cubic ScPd2Bi [Fm-3m] by r²SCAN (remark: elastically unstable) => density 10.3 g/cm³
tetragonal MgInGa2 [P4/mmm] by r²SCAN => bulk modulus 53 GPa
tetragonal Cu12ZnGe3 [P4/mmm] by r²SCAN => unscreened plasma energy of free electrons 7.32 eV, least unscreened plasma energy over polarisations 6.79 eV, lowest plasmon 16.63 eV, plasmonic quality −ε1/ε2 at 633 nm 2.6, sunlight absorbed by an opaque piece 21 %, daylight through a 10 nm film 44 %
orthorhombic Pd3Au5 [Cmmm] by r²SCAN => nearest neighbours (Pd–Au) 2.81 Å, nearest neighbours (Au–Au) 2.85 Å
rhombohedral CaCo2Ga [R-3m] by r²SCAN => permittivity at 633 nm (ε1) -2.4, permittivity at 633 nm (ε2) 12
monoclinic Na2InUCl8 [P2/m] by r2SCAN+U => electron mass (along b) 0.54 m_e, electron mass (at 3° from [101]) 0.73 m_e, electron mass (along [10−1]) 1.9 m_e
tetragonal Pd6GaAl [P4/mmm] by r²SCAN => elastic constant (C11) 210 GPa, elastic constant (C12) 163 GPa, elastic constant (C13) 164 GPa, elastic constant (C33) 209 GPa, elastic constant (C44) 79.2 GPa, elastic constant (C66) 79.1 GPa
monoclinic C14H12MnN2O6 [P2_1/c] by r2SCAN+rVV10 shifted to the HSE06 gap => refractive index at 589 nm (at 17° from c) 1.55, refractive index at 589 nm (along b) 1.90, refractive index at 589 nm (at 17° from a) 2.36